Calculated properties

compound & system & functional & remark & binding energy E$_b$ of the hafnium 4f7/2 level with respect to the vacuum level of the surface without adsorbates (calibrated to one measured line) [eV] \\
\hline
hydroxylated monoclinic HfO2(-111), with 2.3 terminal OH and 2.3 bridging OH per nm² & surface Hf atom (bonded to 6 O, and to Br of the adsorbate; 1.9 Å below the adsorbate-free surface's top heavy atom) beside intact adsorbed HBr, coverage 0.76 per nm² & r²SCAN ΔSCF on r²SCAN+rVV10 geometries & its lab check passed, but had no case like this; its calibration, in a metal, may not carry over; at best metastable, as a reacted form is lower; less sure for a transition metal in a compound & 21.53 \\